r²SCAN gives the SnTiO3 (010) surface (P21/m) (t_film = 7.5 Å) a CBM depth below vacuum of 3.2 eV. HSE12s+SOC gives the RbNaHg2Br6 (11-20) surface (R-3) (t_film = 3.6 Å) (remark: doubtful: the cells may differ in a second way, such as a distortion that only some of them made, so their differences needn't come from the stated change) a CBM depth below vacuum of 3.1 eV.